Calculations on a substitutional magnesium impurity at the germanium site in alpha-quartz GeO₂ [P3₁21] (μ_tot(q = 0) = 0 μB, μ_tot(q = -1) = 1 μB, q = -1 in a metastable atomic configuration) with DFT (r2SCAN) (remark: it has rearranged away from the named sites; one vibration describes it poorly; such barriers missed their lab check, and real ones can be far lower) yield a classical capture barrier from the configuration-coordinate curves (hole capture at charge -1) of 1.33 eV.
Calculations on Ru(CH3)Cp(CO)2 adsorbed on Ru(0001) precovered with 10.1 O per nm² (surface cell area 1.59 nm²) with rev-vdW-DF2 yield a shortest bond from adsorbate Ru to surface Ru of 2.82 Å, a shortest bond from adsorbate C to surface Ru of 2.03 Å, a shortest bond from adsorbate O to surface Ru of 2.15 Å, a longest Ru-C bond length within the adsorbate of 2.34 Å, a longest C-C bond length within the adsorbate of 1.44 Å and a longest C-O bond length within the adsorbate of 1.25 Å.
Calculations on an F atom (bonded to H, and to Hf of the surface; donating an H bond to F) of intact adsorbed HF on F/a-HfO₂ at 6.7 F atoms nm⁻² (surface concentration Γ = 0.84 nm⁻²) with r²SCAN ΔSCF on r²SCAN+rVV10 geometries (remark: not checked against measurements; one small patch, and a learned potential made the glass; the surface is metastable, as it has a lower form; at best metastable, as a reacted form is lower; a bond of the surface opens) yield a core-level F 1s binding-energy shift (relative to F bonded to H in gaseous HF) of -1.40 eV, an initial-state part of the F 1s shift (relative to F bonded to H in gaseous HF) of 1.24 eV and a final-state (screening) part of the F 1s shift (relative to F bonded to H in gaseous HF) of -2.64 eV.
With HISS, we obtain for an N vacancy with added H near the interface of Al2SiO5 on GaN(0001) (1.5 Å into the GaN from interface 1, the Ga face, (0001), of GaN against Al2SiO5) (remark: one site in one model; the defect moves or rebonds away from this site; includes a wider rearrangement of the stack; the passivant doesn't stay bonded at the defect; its depth differs with its charge; not checked against measurements) a binding energy (positive if bound) relative to a free H atom (charge +3 before and after) of 0.60 eV, a binding energy (positive if bound) relative to a free H atom (charge +2 before and after) of 2.39 eV, a binding energy (positive if bound) relative to a free H atom (Fermi level at the VBM of GaN) of 3.82 eV and a binding energy (positive if bound) relative to a free H atom (Fermi level at mid-gap of GaN) of 1.79 eV.
Calculations on the etch step (*Ge)(*Si)(*SiH)Ge(OH) + H2O(g) + H2O(g) → (*Ge)(*Si)Ge(OH)2 + *SiH2 + H2O(g) (H2O breaking the Ge-Si dimer bond, with a second H2O as the proton's relay) on H/Si₀.₅Ge₀.₅(100)-(2×1) at a coverage of one H on each dimer atom (Ge with O at 1.81 Å, Si at 2.40 and 2.48 Å and Ge at 2.45 Å in the initial state, 2.48 Å bond ruptured, 1.22 nm² per cell) with r²SCAN+rVV10 (remark: this method missed its lab check on barriers; a higher saddle may lie on the way; a lower path may exist; one random arrangement of the alloy; the saddle covers only part of the step) yield an activation barrier (from the adsorbed state) of 1.51 eV, a transition-state energy (relative to the separated reactants) of 0.48 eV and a reverse barrier (from the adsorbed products) of 1.29 eV.
With hybrid DFT (HSE06), we obtain for substitutional tin paired with the carbon self-interstitial in diamond (C) (most favourable atomic arrangement for each defect charge) (remark: depends on the cell's size) a lowest principal value of the elastic dipole (positive if it expands the crystal) (charge +1, Fermi level at the valence band top) of 55.2 eV, a middle principal value of the elastic dipole (positive if it expands the crystal) (charge +1, Fermi level at the valence band top) of 65.8 eV and a highest principal value of the elastic dipole (positive if it expands the crystal) (charge +1, Fermi level at the valence band top) of 108.5 eV.
Calculations on an O atom (neighbours Ga at 1.92 Å (which has 5 O), Ga at 1.94 Å (3 O), Zn at 2.02 Å (4 O), Zn at 2.05 Å (4 O); 2.94 Å from the defect) at an O vacancy holding one H (charge +1; as H on metal; the missing O was bonded to 2 Ga and 2 Zn; nearest metals Ga at 2.2 Å, Zn at 2.4 Å, Ga at 2.4 Å, Zn at 2.6 Å and Ga at 3.5 Å) in amorphous Ga-Zn-O with Ga:Zn = 2:1 with DFT (r2SCAN) (remark: such values missed their lab check; a learned potential made the glass) yield a quadrupole coupling C_Q of ¹⁷O of -2.89 MHz and a field-gradient asymmetry η of 0.36.
With HSE06 ΔSCF on r²SCAN+rVV10 geometries, we obtain for an O atom (in C2H4O2; bonded to H and C) of reacted acetic acid (inserted into a surface Si-Si bond) on (2×2) adatom and rest-atom reconstruction of bare Si(111) (surface concentration Γ = 0.65 nm⁻²) (remark: not checked against measurements; the real surface's full reconstruction is left out; other products may be lower) a core-level O 1s binding-energy shift (relative to O bonded to H and C in gaseous AcOH) of -3.57 eV.